Computed values

Ba2CrKO12Ru2SrTi in Cmme, no. 67; r2SCAN+U; bulk modulus B 175 GPa
CrMgP in R-3m, no. 166; DFT-r2SCAN; bulk modulus B 72 GPa